Simulation summary

Calculations on thermal ALD of RuAl on Al-terminated RuAl(100) from RuCp2, then AlH3(N(CH3)3) (doses: 10 Pa for 2 s then 100 Pa for 10 s, with 5 s purges) with a mean-field microkinetic model on r2SCAN+rVV10//rev-vdW-DF2 (worse than guessing on published processes) (remark: this model missed its lab check; the model has no sink for the precursor's carbon, so any that stays limits growth; the cycles deposit an excess of the co-reactant's metal, with solid Al4C3 favoured; the co-reactant alone keeps depositing its own metal) yield a net Al GPC at 300 °C of 20 atoms/nm² and a net Ru GPC at 300 °C of 0.022 atoms/nm².
With a mean-field microkinetic model on optB88-vdW//rev-vdW-DF2 (worse than guessing on published processes), we obtain for Ni2Al3-on-Ni2Al3(10-11) thermal ALD (Al-terminated starting surface, Ni(CO)4 pulse, then AlCl3 pulse, then H2 pulse) (doses: 10 Pa for 2 s then 100 Pa for 10 s then 100 Pa for 10 s, with 5 s purges) (remark: this model missed its lab check; growth from the precursor alone may be false; the model has no sink for the precursor's carbon, so any that stays limits growth; unlimited, CVD-like growth from an endless supply of gas, off the film's composition, with solid C favoured; the precursor alone deposits more if its residues can form a compound; not yet steady) a net Al GPC at 300 °C of 0.00 atoms/nm² and a net Ni GPC at 300 °C of 270 atoms/nm².